DFT results

At the HSE06 level, CsSn4Bi3 [P4/mmm] shows a calculated energy gap of 0.00 eV. At the v2-sregTM level, TaW3SSe7 [P3m1] shows a calculated energy gap of 0.00 eV. At the rVV10+SOC level, NaUO<sub>4</sub> [R-3m] (under biaxial strain of +3.6% in the (0001) plane) shows a calculated energy gap of 0.00 eV. According to optB88-vdW, CS<sub>14</sub> [R-3m] (pressurized to 0.5 GPa) has a calculated energy gap of 2.01 eV. According to rVV10, CH<sub>3</sub>N<sub>3</sub>O<sub>2</sub>Se [P-1] has a calculated energy gap of 2.87 eV. According to HSE06, Ge<sub>2</sub>O<sub>3</sub> [R-3] has a calculated energy gap of 4.00 eV. According to HSE06, SnNi5 [P-62m] (remark: doubtful: the cell isn't fully relaxed) has a calculated energy gap of 0.00 eV. At the PBEsol+D3(BJ) level, Ba<sub>4</sub>SbTe<sub>2</sub>I [Cmme] shows a calculated energy gap of 0.34 eV.